α-cristobalite SiO2(101) surface with 4.9 single silanol groups per nm², loss peak (mostly the O-H stretch of weakly hydrogen-bonded OH bonded to Si; the lower in wavenumber of 2 such) in the infrared difference spectrum (after less before, reacting groups only, field normal to the surface, 20 cm-1 line width) of the step O-H* + Hf(OMe)4 → O-Hf(OMe)3* + MeOH, 1.6 nm² supercell
functional: r²SCAN+rVV10
remark: not checked against measurements; the product may have lower forms
loss of infrared intensity per cell, expressed as that of a single line of equal height: 51 km/mol

4H-SiC [P63mc, hexagonal], defect pair of H in an interstitial position and a vanadium dopant on a Si site, lowest-energy structure taken separately for each charge
functional: DD-r²SCAN
remark: not checked against measurements
minimum principal component of the elastic dipole tensor for q = 0 (positive = expansive): 6.5 eV
median of the three elastic dipole tensor eigenvalues for the defect with charge 0 (positive when the crystal tends to expand): 14.3 eV
largest principal value of the elastic dipole tensor in charge state 0 (positive for lattice expansion): 14.7 eV

wurtzite GaN [P63mc], Ca on Ga's site next to Zn on Ga's site, charge -1, spin 1/2, about Cs symmetry, nucleus: Zn with 4 N at 2.00 to 2.03 Å, part of the defect, 2.03 Å from the atom with the most spin
functional: PBEsol on HSE06 geometries
remark: the isotropic part lacks core polarization
isotropic hyperfine coupling constant of ⁶⁷Zn: -18.2 MHz
⁶⁷Zn dipolar hyperfine coupling T (A∥ = a_iso + 2T): 3.51 MHz

reaction Ti(N(CH3)2)2(HCl)N* → Ti(N(CH3)2)2N* + HCl* on N/Ti-terminated TiN(100)
functional: harmonic transition-state theory on r²SCAN+rVV10//rev-vdW-DF2
remark: the same calculation in rev-vdW-DF2 missed its lab check on barriers; only an estimate, as no saddle converged; a reactant or product has no intact minimum
200 °C forward rate constant, log10(k/s⁻¹): 5.1
300 °C forward rate constant, log10(k/s⁻¹): 6.2
400 °C forward rate constant, log10(k/s⁻¹): 7.0

isolated Ag atom dissolved in sp²-bonded a-BN, q = -1 e, Fermi level in mid-gap, arithmetic mean over the global-minimum sites of the cells
functional: DD-PBE0 on r²SCAN geometries
remark: not checked against measurements; the glass is a bond-switching model; the guest binds to a flaw of the glass in some cells; the glass settled further in some cells
insertion energy relative to an isolated Ag atom: -0.18 eV

SiH3Cl adsorbed on the CH3-precovered, Si-terminated C54-TiSi2(111) surface (10.3 CH3/nm²), 1.36 nm² surface supercell
functional: rev-vdW-DF2
remark: this method missed its lab check on clean surfaces; the surface itself rearranges; the layer rearranges into a lower form than its reference; the layer has a lower arrangement that the search missed; may include a further rebuilding of the surface
energy of adsorption (negative = exothermic): -0.29 eV

adsorbed CH2CHCHCCH2 → adsorbed CH2CCHCCH2 + adsorbed H on η2-CuAl(001) with Al/Cu termination, lattice axes labelled so that b < c < a
functional: harmonic transition-state theory on optB88-vdW//rev-vdW-DF2
remark: the same calculation in rev-vdW-DF2 missed its lab check on barriers
200 °C forward rate constant, log10(k/s⁻¹): -0.5
300 °C forward rate constant, log10(k/s⁻¹): 1.8
400 °C forward rate constant, log10(k/s⁻¹): 3.5
log10 of the reverse rate coefficient in s⁻¹ per surface site at 300 °C, for unit coverages of the reacting species: 5.5
reactive sticking coefficient at 300 °C (log10): 0.0

dangling bond on a Ga atom back-bonded to two Sb and one O, near the interface between Al2O3 and GaSb(001) terminated by Ga, 0.2 Å into the GaSb from interface 1, the upper cation-terminated (001) face of GaSb against Al2O3, total charge 0, reaction: Ga• + H2O → Ga-OH + H
functional: HSE06
remark: one path at one site in one model; the released atom ends up bonded, not free; more than one step, with one saddle converged; the reactants have a lower arrangement; not checked against measurements
activation energy of the forward reaction: 0.49 eV

HfO2 on Si(001) with a nitrided SiO2 interfacial layer, added F atom (bonded to 1 Si at 1.59 Å; 0.8 Å into the amorphous SiO2 from the Si/SiO2 interface at the channel's upper face) at a Si dangling bond (backed by two Si and one O) with added F (charge 0; 0.2 Å into the amorphous SiO2 from the Si/SiO2 interface at the channel's upper face) in a stack
functional: HSE06
remark: one small model of the interface
ground-state F partial charge from intrinsic atomic orbitals: -0.53 e

diamond cubic Si [Fd-3m, cubic], Mg_i, charge +1, spin 1/2, about Td symmetry, nucleus: Mg with 10 Si at 2.50 to 2.78 Å, part of the defect and with the most spin
functional: DD-PBE0 on HSE06 geometries
remark: probably depends on the cell's size; sensitive to the k-mesh
²⁵Mg nuclear quadrupole coupling constant: 0.00 MHz
N↑ − N↓ in the atom's Voronoi cell: 0.094 electrons

In-Ga-O in the amorphous phase (In:Ga at. ratio 1:2), O atom (bonded to 3 Ga; 2.37 Å from the defect) at an O vacancy holding one H (charge -1; as H on metal; the missing O was bonded to 1 In and 3 Ga; nearest metals Ga at 1.4 Å, Ga at 2.0 Å, Ga at 2.3 Å, In at 3.1 Å and Ga at 3.3 Å)
functional: r2SCAN
remark: not checked against measurements; a learned potential made the glass; metals trap two of the electrons, and in HSE06 such forms are almost never as stable as charge +1; without the cell's charged background, about 0.2 eV higher per unit of positive charge; with the core hole its sign may differ
initial-state O 1s core-level shift (CLS) from the mean O binding energy in the defect-free film: 0.24 eV
initial-state O 1s core-level binding energy shift relative to the same atom in the defect-free structure: 0.35 eV

In-Zn-O in the amorphous phase (In:Zn at. ratio 1:1), In atom (bonded to 6 O; 3.55 Å from the defect) at an O vacancy holding two H (charge 0; as two H on metals; the missing O was bonded to 2 In and 2 Zn; nearest metals Zn at 2.0 Å, In at 2.1 Å, Zn at 2.5 Å, In at 2.7 Å and In at 3.4 Å)
functional: r2SCAN
remark: such values missed their lab check, which had only other elements; a learned potential made the glass; the structure isn't a minimum in HSE06
¹¹⁵In quadrupolar coupling constant C_Q: -105 MHz
EFG asymmetry parameter η: 0.27

hexagonal InN (P63mc) with Sn substituting for 6.25% of the In atoms (2.0×10²¹ cm⁻³), neutral dopants on a regular lattice, r2SCAN cell of the dopant-free crystal, SOC off
functional: r2SCAN
remark: not checked against measurements
EF − EC (rigid-band approximation, undoped host at the same electron concentration): 2.065 eV
rigid-band density of states at the Fermi level of the undoped host at the same electron concentration: 3e+21 per eV per cm³

HfZrO4 [Pc], La on Zr's site next to a vacancy of O, polar orthorhombic phase, Hf and Zr in alternate (001) planes, charge -1, on the O site with 2 Zr at 2.04 to 2.16 Å and 1 Hf at 2.13 Å
functional: r2SCAN
remark: such values missed their lab check
O 1s XPS binding energy shift from the pristine host (initial-state approximation, one atom 2.4 Å away from the defect center): -0.33 eV
initial-state O 1s core-level binding-energy shift relative to the perfect crystal (single atom 2.6 Å from the defect center, lower value of the 2 inequivalent sites at that distance): -0.25 eV
O 1s BE(defective) − BE(pristine), initial state only, single atom, higher-valued of 2 kinds of site at 2.6 Å from the defect centre: 0.09 eV
O 1s XPS binding energy shift from the pristine host (initial-state approximation, one atom 2.7 Å away from the defect center): -0.40 eV
initial-state O 1s core-level binding-energy shift relative to the perfect crystal (single atom 2.9 Å from the defect center, lower value of the 2 inequivalent sites at that distance): -0.34 eV
O 1s BE(defective) − BE(pristine), initial state only, single atom, higher-valued of 2 kinds of site at 2.9 Å from the defect centre: 0.04 eV

Cr at the Σ5 (310)[001] symmetric tilt grain boundary in fcc Rh, one solute atom per 0.91 nm²
functional: RPBE
remark: the same calculation in r2SCAN missed its lab check
solute segregation energy to the lowest-energy site from a substitutional site in bulk Rh (negative if bound): -0.10 eV

AlClF on the mixed aluminum/ruthenium-terminated RuAl (110) surface
functional: rev-vdW-DF2
net Bader charge of the adsorbate: 0.46 e
ΔΦ (after minus before adsorption) at one adsorbate per 1.01 nm²: 0.63 eV
highest-frequency harmonic mode of the adsorbate: 798 cm⁻¹